Calculations on monoclinic Ca2FeMoO6 in C2/m with r²SCAN+U yield an electron density-of-states effective mass of 1.6 mₑ, a conduction-band effective DOS at 300 K of 5.3e+19 cm⁻³, a separation between the lowest conduction band and the next one of the same spin of 0.11 eV, an effective mass of holes of 4.2 mₑ, a hole density-of-states effective mass of 12 mₑ and a hole effective density of states (Nv) at 300 K of 9.9e+20 cm⁻³. Calculations on tetragonal Hf2ZrPd4Sb4 in I-42m with DFT-r2SCAN yield an electron density-of-states effective mass of 1.1 mₑ, a conduction-band effective DOS at 300 K of 2.9e+19 cm⁻³, an energy separation between the two lowest conduction bands of 0.04 eV, an effective mass of holes of 0.60 mₑ, a hole density-of-states effective mass of 1.6 mₑ and a hole effective density of states (Nv) at 300 K of 5e+19 cm⁻³.